{"compound": "monoclinic potassium orthotungstate (K₂WO₄)", "space_group": "C2/m, no. 12", "method": "r2SCAN shifted to the HSE06 gap", "onset of direct absorption at 1 per μm [eV]": 6.68, "computed onset above band gap [eV]": 0.48, "onset of direct absorption at 10 per μm [eV]": 6.81, "direct absorption at 589 nm [per μm]": 0.00, "efficiency of an ideal solar cell 0.5 μm thick by direct absorption [%]": 0.0}
{"compound": "rhombohedral MnNa₃K₃Br₈", "space_group": "R-3m, no. 166", "method": "r2SCAN+U+rVV10", "volume [Å³ per atom]": 31.0}
{"compound": "triclinic C₁₆H₂₀AuN₄NaO₄S₆", "space_group": "P-1, no. 2", "method": "DFT (r2SCAN)", "r2SCAN gap without the coupling [eV]": 1.55}
{"compound": "monoclinic Cs₄As₂O₇", "space_group": "C2, no. 5", "method": "r2SCAN + spin-orbit coupling", "r2SCAN gap with the coupling [eV]": 4.39}
{"compound": "monoclinic Ni₂Mg₃Y", "space_group": "C2/m, no. 12", "method": "DFT (r2SCAN)", "width of hyperbolic range [eV]": 0.00, "mean interband ε2 from 800 to 2500 nm": 44}
{"compound": "orthorhombic Nb₃P₂", "space_group": "Pnma, no. 62", "method": "DFT (r2SCAN)", "reflectance (450 nm) [%]": 50, "reflectance (550 nm) [%]": 53, "reflectance (633 nm) [%]": 54, "reflectance (650 nm) [%]": 54}
{"compound": "monoclinic TiCr₂O₅", "space_group": "C2/c, no. 15", "method": "r2SCAN+U", "energy of formation [eV per atom]": -2.67}
{"compound": "HfZr4N5", "space_group": "I4/m", "method": "DFT (r2SCAN)", "reflectance (450 nm) [%]": 82, "reflectance (550 nm) [%]": 93, "reflectance (633 nm) [%]": 95, "reflectance (650 nm) [%]": 95}